| crystal | case | theory | remark | result |
|---|---|---|---|---|
| Si(SiH3)F2-SiH3 + HF2⁻ + NH4⁺ (aqueous Si–Si cleavage, Si cluster model) | associative route in 1 M pre-associated etchant with 3 extra explicit solvent waters | ωB97M-V/SMD//B3LYP-D4 | this method missed its lab check; rough, as its top isn't a saddle; B3LYP-D4 and ωB97M-V disagree, so the saddle may be misplaced | solvation contribution to the Gibbs free energy of activation (implicit solvent, 25 °C) -33.5 kJ mol⁻¹; zero-point energy contribution to the Gibbs free energy of activation at 25 °C 4.4 kJ mol⁻¹; thermal enthalpy term ΔH‡_therm of the Gibbs energy of activation at 25 °C -0.2 kJ mol⁻¹; contribution of the entropy of activation to ΔG‡ at 25 °C (−TΔS‡) 53.2 kJ mol⁻¹ |
| aqueous In–As oxidation reaction between Br2 and the In(OH)2(H2O)–AsH2 molecular cluster model of InAs | explicit solvation by 3 extra waters, 1 molar etchant, oxidation in more than one elementary step | ωB97M-V/SMD//B3LYP-D4 | this method missed its lab check; rough, as its top isn't a saddle; the metal has fewer neighbors than in many solids, so may react far more easily than its film; the metal may hold too few waters; ωB97M-V's barriers on metals are below measured ones | solvation contribution to the Gibbs free energy of activation (implicit solvent, 25 °C) 101.4 kJ mol⁻¹; zero-point energy contribution to the Gibbs free energy of activation at 25 °C 7.9 kJ mol⁻¹; thermal enthalpy term ΔH‡_therm of the Gibbs energy of activation at 25 °C -4.0 kJ mol⁻¹ |